Computed values

r²SCAN+rVV10 shifted to the HSE06 gap predicts that C36H34O2 (P-1, triclinic) has a long-wavelength index of refraction of 1.92, a high-frequency dielectric constant of 3.69, a n at 589 nm of 2.13, a long-wavelength birefringence of 0.363, a birefringence (λ = 589 nm) of 0.726 and an energy at which direct absorption first reaches 1 per micrometre of 2.48 eV. r²SCAN+U shifted to the HSE06 gap gives Bi2ZnCoO6 (R3) a long-wavelength index of refraction of 3.07, a high-frequency dielectric constant of 9.44, a n at 589 nm of 2.62, a long-wavelength birefringence of 0.112, a birefringence (λ = 589 nm) of 0.186 and an energy at which direct absorption first reaches 1 per micrometre of 1.11 eV. r²SCAN+rVV10 shifted to the HSE06 gap gives K2TlAsBr6 (R3, rhombohedral) a long-wavelength index of refraction of 2.19, a high-frequency dielectric constant of 4.78, a n at 589 nm of 2.47, a long-wavelength birefringence of 0.022, a birefringence (λ = 589 nm) of 0.067 and an energy at which direct absorption first reaches 1 per micrometre of 2.24 eV. r²SCAN shifted to the HSE06 gap gives Ca2InNbO6 (P2_1/c, monoclinic) a long-wavelength index of refraction of 2.04, a high-frequency dielectric constant of 4.15, a n at 589 nm of 2.09, a long-wavelength birefringence of 0.020, a birefringence (λ = 589 nm) of 0.023 and an Abbe number of 31. r²SCAN+U shifted to the HSE06 gap predicts that BaTmCo4O7 (P1, triclinic) has a long-wavelength index of refraction of 2.07, a high-frequency dielectric constant of 4.30, a n at 589 nm of 2.31, a long-wavelength birefringence of 0.047, a birefringence (λ = 589 nm) of 0.165 and an energy at which direct absorption first reaches 1 per micrometre of 2.01 eV. r²SCAN shifted to the HSE06 gap gives Cs2AlHF4 (P4/mmm, tetragonal) a long-wavelength index of refraction of 1.48, a high-frequency dielectric constant of 2.18, a n at 589 nm of 1.49, a long-wavelength birefringence of 0.043, a birefringence (λ = 589 nm) of 0.046 and an Abbe number of 67. r²SCAN shifted to the HSE06 gap predicts that ZnIn2TiO6 (R3) has a long-wavelength index of refraction of 2.10, a high-frequency dielectric constant of 4.42, a n at 589 nm of 2.17, a long-wavelength birefringence of 0.092, a birefringence (λ = 589 nm) of 0.104 and an Abbe number of 24. r²SCAN shifted to the HSE06 gap predicts that Be2PH (Pm, monoclinic) has a long-wavelength index of refraction of 2.62, a high-frequency dielectric constant of 6.89, a n at 589 nm of 2.77, a long-wavelength birefringence of 0.325, a birefringence (λ = 589 nm) of 0.394 and an Abbe number of 15. r²SCAN shifted to the HSE06 gap+SOC predicts that Na3BiCl6 (C2, monoclinic) has a long-wavelength index of refraction of 1.82, a high-frequency dielectric constant of 3.32, a n at 589 nm of 1.89, a long-wavelength birefringence of 0.032, a birefringence (λ = 589 nm) of 0.035 and an Abbe number of 16. r²SCAN+rVV10 shifted to the HSE06 gap predicts that Rb4Ce3PuSe8 (R-3m, rhombohedral) has a long-wavelength index of refraction of 2.09, a high-frequency dielectric constant of 4.37, a n at 589 nm of 2.17, a long-wavelength birefringence of 0.123, a birefringence (λ = 589 nm) of 0.159 and an energy at which direct absorption first reaches 1 per micrometre of 2.48 eV. r²SCAN+rVV10 shifted to the HSE06 gap gives NpH2F4 (P2/m, monoclinic) a long-wavelength index of refraction of 1.50, a high-frequency dielectric constant of 2.26, a n at 589 nm of 1.52, a long-wavelength birefringence of 0.069, a birefringence (λ = 589 nm) of 0.080 and an Abbe number of 39. r²SCAN shifted to the HSE06 gap predicts that Na3Li2PuO6 (C2/m, monoclinic) has a long-wavelength index of refraction of 2.02, a high-frequency dielectric constant of 4.07, a n at 589 nm of 2.11, a long-wavelength birefringence of 0.051, a birefringence (λ = 589 nm) of 0.065 and an Abbe number of 13. r²SCAN+rVV10 shifted to the HSE06 gap predicts that C6H10N2O2 (P-1, triclinic) has a long-wavelength index of refraction of 1.64, a high-frequency dielectric constant of 2.69, a n at 589 nm of 1.66, a long-wavelength birefringence of 0.136, a birefringence (λ = 589 nm) of 0.149 and an Abbe number of 52. r²SCAN shifted to the HSE06 gap predicts that V2CoRhGe2 (Pm) has a long-wavelength index of refraction of 4.65, a high-frequency dielectric constant of 21.6, a n at 589 nm of 7.58, a long-wavelength birefringence of 0.079, a birefringence (λ = 589 nm) of 0.467 and an energy at which direct absorption first reaches 1 per micrometre of 1.58 eV. r²SCAN shifted to the HSE06 gap gives KVO(SO4)2 (P212121) a long-wavelength index of refraction of 1.79, a high-frequency dielectric constant of 3.21, a n at 589 nm of 1.86, a long-wavelength birefringence of 0.080, a birefringence (λ = 589 nm) of 0.139 and an Abbe number of 15. r²SCAN+rVV10 shifted to the HSE06 gap gives SrSn3Cl8 (Pm-3m, cubic) a long-wavelength index of refraction of 2.10, a high-frequency dielectric constant of 4.39, a n at 589 nm of 2.18, an Abbe number of 19, an energy at which direct absorption first reaches 1 per micrometre of 4.33 eV and a calculated absorption edge offset above E_g of 0.86 eV. r²SCAN+U shifted to the HSE06 gap predicts that MgNiP2O7 (P2_1/c, monoclinic) has a long-wavelength index of refraction of 1.66, a high-frequency dielectric constant of 2.74, a n at 589 nm of 1.67, a long-wavelength birefringence of 0.016, a birefringence (λ = 589 nm) of 0.016 and an Abbe number of 72. r²SCAN shifted to the HSE06 gap gives Ir3Si5 (P2_1/c, monoclinic) a long-wavelength index of refraction of 3.98, a high-frequency dielectric constant of 15.9, a n at 589 nm of 5.06, a long-wavelength birefringence of 0.083, a birefringence (λ = 589 nm) of 0.407 and an energy at which direct absorption first reaches 1 per micrometre of 1.67 eV. Measurements on Ir3Si5 (P21/c) find a refractive index of 3.58 (at 590.4 nm, polycrystalline film, spectroscopic ellipsometry). r²SCAN+rVV10 shifted to the HSE06 gap gives Cs2SBr4 (I4/mmm, tetragonal) a long-wavelength index of refraction of 1.94, a high-frequency dielectric constant of 3.78, a n at 589 nm of 2.06, a long-wavelength birefringence of 0.473, a birefringence (λ = 589 nm) of 0.600 and an Abbe number of 11. r²SCAN+rVV10 shifted to the HSE06 gap predicts that Cs2GeCl4 (I4/mmm, tetragonal) has a long-wavelength index of refraction of 1.99, a high-frequency dielectric constant of 3.98, a n at 589 nm of 2.43, a long-wavelength birefringence of 0.209, a birefringence (λ = 589 nm) of 0.744 and an energy at which direct absorption first reaches 1 per micrometre of 2.13 eV. r²SCAN+rVV10 shifted to the HSE06 gap predicts that C14H6N4O7 (P2_1, monoclinic) has a long-wavelength index of refraction of 1.91, a high-frequency dielectric constant of 3.65, a n at 589 nm of 2.04, a long-wavelength birefringence of 0.375, a birefringence (λ = 589 nm) of 0.468 and an energy at which direct absorption first reaches 1 per micrometre of 2.51 eV. r²SCAN shifted to the HSE06 gap+SOC gives Rb5TlCl6 (C2/m, monoclinic) a long-wavelength index of refraction of 1.64, a high-frequency dielectric constant of 2.68, a n at 589 nm of 1.66, a long-wavelength birefringence of 0.000, a birefringence (λ = 589 nm) of 0.001 and an Abbe number of 32. r²SCAN+U shifted to the HSE06 gap gives RbFeCl3 (C2/c, monoclinic) a long-wavelength index of refraction of 1.73, a high-frequency dielectric constant of 2.99, a n at 589 nm of 1.76, a long-wavelength birefringence of 0.041, a birefringence (λ = 589 nm) of 0.048 and an Abbe number of 36. r²SCAN shifted to the HSE06 gap gives K5MnH8 (Cmmm, orthorhombic) a long-wavelength index of refraction of 1.55, a high-frequency dielectric constant of 2.39, a n at 589 nm of 1.58, a long-wavelength birefringence of 0.015, a birefringence (λ = 589 nm) of 0.017 and an energy at which direct absorption first reaches 1 per micrometre of 4.62 eV. r²SCAN+rVV10 shifted to the HSE06 gap gives CsOH (P21/m) a long-wavelength index of refraction of 1.64, a high-frequency dielectric constant of 2.68, a n at 589 nm of 1.66, a long-wavelength birefringence of 0.003, a birefringence (λ = 589 nm) of 0.005 and an Abbe number of 48. r²SCAN shifted to the HSE06 gap+SOC predicts that CaPb2Cl6 (P42/mnm) has a long-wavelength index of refraction of 1.92, a high-frequency dielectric constant of 3.67, a n at 589 nm of 1.98, a long-wavelength birefringence of 0.049, a birefringence (λ = 589 nm) of 0.049 and an Abbe number of 18. r²SCAN shifted to the HSE06 gap predicts that CsSi(P2O7)F (P2_1, monoclinic) has a long-wavelength index of refraction of 1.55, a high-frequency dielectric constant of 2.39, a n at 589 nm of 1.55, a long-wavelength birefringence of 0.008, a birefringence (λ = 589 nm) of 0.008 and an Abbe number of 89. r²SCAN+rVV10 shifted to the HSE06 gap predicts that C10H22N4O8 (P1, triclinic) has a long-wavelength index of refraction of 1.63, a high-frequency dielectric constant of 2.65, a n at 589 nm of 1.65, a long-wavelength birefringence of 0.239, a birefringence (λ = 589 nm) of 0.264 and an Abbe number of 37. r²SCAN+rVV10 shifted to the HSE06 gap predicts that BaAu2SiTe4 (I222, orthorhombic) has a long-wavelength index of refraction of 3.00, a high-frequency dielectric constant of 9.01, a n at 589 nm of 3.53, a long-wavelength birefringence of 0.336, a birefringence (λ = 589 nm) of 0.644 and an energy at which direct absorption first reaches 1 per micrometre of 1.72 eV. r²SCAN shifted to the HSE06 gap predicts that RbSm3F10 (Fm-3m, cubic) (remark: 4f levels left out) has a long-wavelength index of refraction of 1.52, a high-frequency dielectric constant of 2.33, a n at 589 nm of 1.53, an Abbe number of 99, an energy at which direct absorption first reaches 1 per micrometre of 9.26 eV and a calculated absorption edge offset above E_g of 0.26 eV. r²SCAN+rVV10 shifted to the HSE06 gap predicts that Ba6AsP2Cl3 (C2/m, monoclinic) has a long-wavelength index of refraction of 2.33, a high-frequency dielectric constant of 5.45, a n at 589 nm of 2.68, a long-wavelength birefringence of 0.016, a birefringence (λ = 589 nm) of 0.008 and an energy at which direct absorption first reaches 1 per micrometre of 1.81 eV. r²SCAN+rVV10 shifted to the HSE06 gap predicts that C15H19NO (P-1, triclinic) has a long-wavelength index of refraction of 1.77, a high-frequency dielectric constant of 3.12, a n at 589 nm of 1.84, a long-wavelength birefringence of 0.399, a birefringence (λ = 589 nm) of 0.523 and an energy at which direct absorption first reaches 1 per micrometre of 3.55 eV.